Within r2SCAN, monoclinic V2RbBr6 (C2/m, #12) is found to have a magnon bandwidth of 57 meV, a spin wave stiffness of 39 meV Å² and an exchange stiffness of 0.27 pJ/m. orthorhombic CrMoV2 (Imm2, #44) was studied in r2SCAN, where its magnon bandwidth equals 672 meV. tetragonal Au3FeSc4 (P4/mmm, #123) was studied in r2SCAN, where its magnon bandwidth equals 419 meV. orthorhombic MnMg14SrO16 (Pmmm, #47) was studied in r2SCAN, where its magnon bandwidth equals 18 meV and its fastest magnon speed equals 12 km/s. tetragonal Pt3FeCa2Si4 (P-4m2, #115) was studied in r2SCAN, where its magnon bandwidth equals 130 meV. orthorhombic Mn6NbHf5 (Immm, #71) was studied in r2SCAN, where its magnon bandwidth equals 547 meV, its spin wave stiffness equals 830 meV Å² and its exchange stiffness equals 23 pJ/m. Within r2SCAN, tetragonal GaFe4Ti5 (P4/mmm, #123) is found to have a magnon bandwidth of 638 meV. Within r2SCAN, TiCr2Mn (F-43m) is found to have a magnon bandwidth of 1010 meV, a spin wave stiffness of 5210 meV Å² and an exchange stiffness of 33 pJ/m.